1. interstitial nitrogen just below the rhodium (111) surface, N coverage 5.3 atoms/nm² (3 per cell), most weakly bound atom at its most stable site 2.15–4.3 Å below the surface, the rest staying adsorbed: rev-vdW-DF2 N local vibrational mode (LVM) frequency, lowest of three, host frozen 475 cm⁻¹, second lowest of the three N normal-mode frequencies in a rigid host 475 cm⁻¹, N local vibrational mode (LVM) frequency, highest of three, host frozen 499 cm⁻¹
2. interstitial nitrogen just below the iridium (111) surface, N coverage 5.2 atoms/nm² (3 per cell), most weakly bound atom at its most stable site 2.15–4.3 Å below the surface, the rest staying adsorbed: rev-vdW-DF2 N local vibrational mode (LVM) frequency, lowest of three, host frozen 682 cm⁻¹, second lowest of the three N normal-mode frequencies in a rigid host 689 cm⁻¹, N local vibrational mode (LVM) frequency, highest of three, host frozen 760 cm⁻¹